At the MACE-MPA-0 (machine-learned potential) level, MoCoGe (space group P-62m) shows an atomic volume of 13 Å³/atom. According to PBEsol, AlTi<sub>2</sub>N<sub>3</sub> (space group P6<sub>3</sub>mc) has an atomic volume of 11 Å³/atom. At the LDA level, SnNiPF (space group P4/mmm) (at 12 GPa) shows a magnetic moment per atom of 0.2 μB/atom. According to PBE, ordered Sn<sub>0.25</sub>Si<sub>0.75</sub>O<sub>2</sub> (space group P3m1) has an atomic volume of 20 Å³/atom. According to PBE+D3(BJ), ordered MoSe<sub>0.5</sub>Te<sub>1.5</sub> (space group P3m1) (-1% strain applied along the [11-20] axis) has a softest optical mode frequency at q = 0 (negative if unstable) of 30.89 cm^-1. At the PBEsol level, In<sub>3</sub>PAs<sub>2</sub> (space group I-4m2) (under biaxial strain of -1.5% in the (001) plane) shows a strain energy per atom of 3.096 meV/atom and a mean biaxial stress (tension positive) of -1.224 GPa. At the HSE06@PBE level, a two-dimensional structure of ordered InSe<sub>0.5</sub>S<sub>0.5</sub> (under an in-plane biaxial strain of +1.2%) (remark: doubtful) shows an electron affinity (EA) of 4.5 eV. According to SCAN, C14 Al<sub>2</sub>Hf (remark: doubtful: the average over energy may be far from the value at the Fermi level itself, and can even change the other way) has a density of states within about 0.4 eV of the Fermi energy of 0.326 states/eV per atom. At the r2SCAN level, AlGaZnSe<sub>4</sub> (space group I-4) shows a lattice parameter along the a axis of 5.568 Å, a lattice parameter c of 10.94 Å, a density ρ of 4.683 g cm⁻³, an average distance from each atom to its closest neighbor of 2.415 Å, a shortest Al nearest-neighbour distance of 2.404 Å and a longest Al–X distance (X = first-shell neighbor) of 2.404 Å. At the PBEsol+U level, FePI (space group Pmn2<sub>1</sub>) shows a compression modulus of 94 GPa. At the MACE-MPA-0 (machine-learned potential) level, LaAgO3 (space group P63cm) (remark: doubtful) shows an atomic volume of 16 Å³/atom. At the LDA level, Sc<sub>2</sub>GeHfO<sub>7</sub> (space group Cm) shows a ΔH<sub>f</sub> of -3.4 eV per atom.